HSE06 run on Ge dangling bond (backed by two Si and one Ge) with added H near the interface of SiO2 on relaxed Si0.5Ge0.5(001), depth in Si0.5Ge0.5 = 0.5 Å, relative to interface 2 (remark: one site in one model; shallow levels aren't counted; a lower structure may be missing) finished: stable charge state for E_F from E_V to E_C in Si0.5Ge0.5 = 0.00 e